1. near-interface O_i at the GaN(1-100)/SiO₂ interface, 0.6 Å into the amorphous SiO2 from interface 1, bonded to 2 Si at charge 0: TASK (remark: one site in one model; shallow levels aren't counted; the defect moves or rebonds away from this site) charge state with the lowest formation energy at every Fermi level in the GaN gap 0.00 e
2. Mg on Ga's site with added H near the interface of Al2O3 on GaN(0001), 6.2 Å into the GaN from interface 1, the Ga face, (0001), of GaN against Al2O3: HISS (remark: one site in one model; shallow levels aren't counted) charge state with the lowest formation energy at every Fermi level in the GaN gap 0.00 e
3. •N≡Ga3 dangling bond with an added H, near the interface of Si₃N₄ on polar-face GaN, 1.0 Å into the GaN from interface 2, the N face, (000-1), of GaN against Si3N4: r2SCAN (remark: one site in one model; shallow levels aren't counted; a lower structure may be missing; a form with H as a separate proton is probably lower) charge state with the lowest formation energy at every Fermi level in the GaN gap 0.00 e